First-principles data

polar o-HfO$_{2}$ with 25% of the cations replaced by Sn, stress-free, one quasi-random Hf24Sn8O64 cell
functional: r2SCAN+rVV10
average Born effective charge of Sn: 4.51 e
average Born effective charge of Hf: 5.16 e
average Born effective charge of O: -2.50 e

polar o-Hf$_{0.5}$Zr$_{0.5}$O$_{2}$ with 6.25% of the cations replaced by Sn, (111) film at 0% biaxial strain, one quasi-random Hf15Zr15Sn2O64 cell
functional: r2SCAN+rVV10
average Born effective charge of Sn: 4.58 e
average Born effective charge of Hf: 5.23 e
average Born effective charge of Zr: 5.32 e
average Born effective charge of O: -2.62 e